Computed values

Crystal & System & Functional & Remark & Result \\
\hline
near-interface oxygen vacancy in the Al$_{2}$O$_{3}$/As-terminated In$_{0.5}$Ga$_{0.5}$As(001) stack & 3.6 Å into the amorphous Al2O3 from interface 2, the lower As-terminated (001) face of In0.5Ga0.5As against Al2O3, at a site bonded to 3 Al & HSE06 & one site in one model; includes a wider rearrangement of the stack; not converged with the cell's size; a lower structure may be missing; this method missed its lab check & Hubbard U of the defect level, U_eff, with q = +1 as the middle charge state -1.49 eV \\
the reactant complex of the gas-phase protolysis Ga(C2H5)(OH)2 + H2O → Ga(OH)3 + C2H6 & singlet & PBE0-D3(BJ)//ωB97X-D3(BJ) & not checked against measurements & ΔH(298 K) relative to separated reactants -55.5 kJ/mol \\
Re(0001) with 3.8 Br per nm² on its terrace & etch step *ReBr3 + *Br → ReBr4(g) (the Re is an adatom, and takes Br from the terrace), 1.05 nm² cell & r2SCAN+rVV10 & other bonds change too; the open-shell product is less sure & ZPVE correction to the reaction energy to the isolated products -0.03 eV \\
low-density non-crystalline InGaZnO$_{4}$ (mass density 4.75 g/cm³) & O atom (neighbours Ga at 1.85 Å (which has 4 O), Ga at 1.91 Å (4 O), In at 2.32 Å (6 O); 3.11 Å from the defect) at an O vacancy with one H 4.1 Å away (charge 0; as H on metal; the missing O was bonded to 1 In and 2 Ga; the metals nearest to the vacant site are In at 1.7 Å, Ga at 2.3 Å, Zn at 2.3 Å, Zn at 3.8 Å and Ga at 3.8 Å) & HSE06 on r2SCAN geometries & not checked against measurements; a learned potential made the glass; this form is never the stable one in HSE06 & contact hyperfine parameter for O-17 -68.8 MHz; ¹⁷O HFC tensor principal value of least magnitude -58.1 MHz; oxygen-17 principal hyperfine parameter A of intermediate magnitude -59.1 MHz; ¹⁷O hyperfine coupling A$_{zz}$ (largest-magnitude principal value) -89.3 MHz \\